DFT results

## trigonal SnCsSb in P3m1, No. 156
r²SCAN results
lattice constant a: 4.541 Å
lattice constant c: 7.045 Å

## trirutile Bi₂MgO₆(001) slab, 14.7 Å film
PBEsol+D3(BJ) results
surface energy: 2.0 J/m²